Calculated properties

- Rb3Y2PaTe6 (C2/m, #12): r2SCAN+rVV10 dNN(Y–Te) 3.11 angstrom, dNN(Pa–Te) 3.15 angstrom, dNN(Rb–Te) 3.59 angstrom
- KRhZnH6 (P312, #149): r2SCAN dNN(Rh–H) 1.65 angstrom, dNN(Zn–H) 1.89 angstrom, dNN(K–H) 2.54 angstrom
- BaRuAuP (P4/nmm, #129): r2SCAN dNN(Ru–P) 2.32 angstrom, shortest Au–Au bond length 2.85 angstrom, dNN(Ba–P) 3.37 angstrom
- Cs6YTe4 (P6_3mc, #186): r2SCAN+rVV10 dNN(Y–Te) 2.93 angstrom, dNN(Cs–Te) 3.83 angstrom
- Ba3Mg4Ga4 (Immm, #71): r2SCAN shortest Ga–Ga bond length 2.54 angstrom, dNN(Mg–Ga) 2.76 angstrom, dNN(Ba–Ga) 3.63 angstrom
- Sc4MnAl3 (Pmmm, #47): r2SCAN dNN(Sc–Mn) 2.90 angstrom, dNN(Sc–Al) 2.91 angstrom
- RhSi4 (P3_121, #152): r2SCAN shortest Si–Si bond length 2.41 angstrom, dNN(Rh–Si) 2.42 angstrom
- Y2MgP (R-3m, #166): r2SCAN+rVV10 dNN(Y–P) 2.74 angstrom, dNN(Y–Mg) 3.43 angstrom
- La3Rh7Ge2 (R-3m, #166): r2SCAN dNN(Rh–Ge) 2.47 angstrom, shortest Rh–Rh bond length 2.71 angstrom, dNN(La–Rh) 3.20 angstrom, dNN(La–Ge) 3.22 angstrom
- Zr2Rh3Au (P-3m1, #164): r2SCAN dNN(Zr–Rh) 2.67 angstrom, dNN(Rh–Au) 2.78 angstrom
- Sc4AgZn3 (P4/mmm, #123): r2SCAN dNN(Sc–Zn) 2.88 angstrom, dNN(Sc–Ag) 2.95 angstrom
- Ca4PtAgAu2 (R-3m, #166): r2SCAN dNN(Ca–Pt) 2.97 angstrom, dNN(Ca–Au) 3.04 angstrom, dNN(Ca–Ag) 3.15 angstrom
- ordered Hg0.25Cd0.75Cl2 (R-3m, #166): r2SCAN+rVV10 dNN(Cd–Cl) 2.64 angstrom, dNN(Hg–Cl) 2.68 angstrom
- Y4AlSe2S (P2/m, #10): r2SCAN dNN(Y–S) 2.83 angstrom, dNN(Y–Al) 2.86 angstrom, dNN(Y–Se) 2.89 angstrom
- Y2RhSi3 (P6/mmm): r2SCAN dNN(Rh–Si) 2.34 angstrom, dNN(Y–Si) 3.09 angstrom
- Mn2Zn6Al (Fmmm, #69): r2SCAN shortest Zn–Zn bond length 2.64 angstrom, dNN(Mn–Al) 2.67 angstrom